- Ca4Sr3, (101) surface slab, around 9 Å thick, {710} surface in the parent cubic setting, substitutional La on the outermost Ca sites: HSE06 theoretical E_g 0.00 eV
- ZrTeS4 in C2/m, #12, 2D slab, 2-layer: HSE06+D3 theoretical E_g 1.67 eV
- Pd5Pt(100) surface in C2/m, #12, 4.5 Å thick layer: r2SCAN+SOC theoretical E_g 0.00 eV
- Sn3Pd2(0001) surface in P6_3/mmc, #194, 6.5 Å thick layer: r2SCAN theoretical E_g 0.00 eV